Calculated properties

Ti vacancy in a stack of monoclinic HfO2(010) between TiN(001) electrodes, in the electrode, 4.2 Å from interface 1, coordinated by 6 N, 9.4×10¹³ cm⁻² by HSE06 (remark: one site in one model; a hybrid's energy for a metal is a doubtful reference; not checked against measurements) → formation energy at the electrode's Fermi level (against hcp Ti) 3.30 eV